With LDA on r2SCAN+rVV10 geometries, we obtain for a free-standing ZrO₂ slab (parent phase: polar orthorhombic Pca21, orientation: (010), cation layers: 6) (Al-doped in the second cation plane, 2 Zr replaced and 1 O removed per 2×1 cell of 54 Å², no adsorbates, polar axis c) (remark: not checked against measurements) an Al solution energy referenced to α-Al2O3 and m-ZrO₂ of 0.725 eV per Al and a doping-induced change in the vacuum level difference (dopant-side surface minus opposite surface) of -0.42 eV.